{"formula": "electron-impact dissociative attachment of IrO3 gas forming IrO2 and O⁻", "xc": "CCSD(T)//ωB97X-D3(BJ)", "remark": "not checked against measurements; spin-contaminated", "Eth (thermochemical, 0 K) [eV]": 2.77}
{"formula": "gas-phase dissociative electron attachment e⁻ + hmds → (CH3)2SiNSi(CH3)3⁻ + CH3", "case": "parent molecule: bis(trimethylsilyl)aminyl radical", "xc": "r2SCAN-D4//ωB97X-D3(BJ)", "remark": "not checked against measurements", "Eth (thermochemical, 0 K) [eV]": 0.93}
{"formula": "gas-phase dissociative electron attachment e⁻ + Se(OH)(OEt) → Se(OH)⁻ + OEt", "xc": "r2SCAN-D4//ωB97X-D3(BJ)", "remark": "not checked against measurements; a structure keeps a stray imaginary mode", "Eth (thermochemical, 0 K) [eV]": 0.58}
{"formula": "electron-impact cracking of TiCl3Br gas to TiCl2Br⁺ + Cl + 2e⁻", "xc": "CCSD(T)//ωB97X-D3(BJ)", "remark": "not checked against measurements; some of this molecule's thresholds have a large triples correction", "Eth (thermochemical, 0 K) [eV]": 12.71}
{"formula": "gas-phase dissociative ionization e⁻ + HNMe2 → NMe2 + H⁺ + 2 e⁻", "case": "parent molecule: dimethylamine", "xc": "PBE0-D3(BJ)//ωB97X-D3(BJ)", "Eth (thermochemical, 0 K) [eV]": 17.41}
{"formula": "the gas-phase dissociative ionization e⁻ + RhH(CO)2 → RhH(CO)⁺ + CO + 2 e⁻", "xc": "ωB97M-V//ωB97X-D3(BJ)", "remark": "not checked against measurements", "Eth (thermochemical, 0 K) [eV]": 9.51}
{"formula": "production of OAc⁻ plus SiCl3 by dissociative attachment of a free electron to vapor-phase SiCl3(OAc)", "xc": "PBE0-D3(BJ)//ωB97X-D3(BJ)", "remark": "not checked against measurements", "Eth (thermochemical, 0 K) [eV]": 1.63}
{"formula": "gas-phase dissociative ionization e⁻ + FeCp(SiH3)(CO)2 → FeCp(CO)2⁺ + SiH3 + 2 e⁻", "xc": "ωB97M-V//ωB97X-D3(BJ)", "remark": "not checked against measurements; the double hybrid and the other functionals disagree", "Eth (thermochemical, 0 K) [eV]": 9.32}
{"formula": "the gas-phase dissociative electron attachment e⁻ + InH3(NMe3) → InH3⁻ + NMe3", "xc": "r2SCAN-D4//ωB97X-D3(BJ)", "remark": "not checked against measurements", "Eth (thermochemical, 0 K) [eV]": 0.27}
{"formula": "electron-impact ion-pair formation of Mg⁺ and Cl⁻ from gas-phase MgCl", "xc": "B2GP-PLYP-D3(BJ)//ωB97X-D3(BJ)", "remark": "not checked against measurements", "Eth (thermochemical, 0 K) [eV]": 7.27}
{"formula": "the gas-phase dissociative electron attachment e⁻ + Hf(SiMe3)Cl3 → Hf(SiMe3)Cl2⁻ + Cl", "xc": "B2GP-PLYP-D3(BJ)//ωB97X-D3(BJ)", "remark": "not checked against measurements; a ground state's spin is unsure", "Eth (thermochemical, 0 K) [eV]": 4.49}
{"formula": "the gas-phase dissociative electron attachment e⁻ + SO2F → SOF⁻ + O", "xc": "PBE0-D3(BJ)//ωB97X-D3(BJ)", "remark": "not checked against measurements", "Eth (thermochemical, 0 K) [eV]": 2.46}